Compound, System, Theory, Remark, out-of-plane strain at the film center relative to bulk with the same in-plane lattice parameters [%], Mean cation–anion relative polar displacement along the plane normal in the bulk [Å]
short-circuited metal-ferroelectric-metal capacitor of P4mm KNbO₃(001) with SrO-terminated SrIrO₃(001) as the metal, "film: 17 cation layers, termination: NbO₂, electrodes: SrIrO₃ (cubic perovskite) strained to the film, model: abrupt single-domain", r2SCAN+rVV10, not checked against measurements, -0.8, 0.14